{"formula": "Sc2B2O", "sg": "Amm2, no. 38", "xc": "r²SCAN", "remark": "the crystal is unstable", "exothermicity of the reaction with Mg(s) [eV per Mg atom]": 5.48}
{"formula": "Th2Hf2Cu2O", "sg": "I4/mmm, no. 139", "xc": "r²SCAN", "remark": "the crystal is unstable", "exothermicity of the reaction with Mg(s) [eV per Mg atom]": 2.50}